With PBEsol, we obtain for YNi4Cd (F-43m) ((001) plane strained biaxially by +1%) a density of states within about 0.2 eV of the Fermi level of 0.760 states/eV per atom, an energy relative to the unstrained cell of 1.792 meV/atom and a mean in-plane stress, positive in tension of 2.221 GPa.
Calculations on PdPtNiSi3 (Pmm2) with LDA yield a theoretical band gap of 0.0 eV.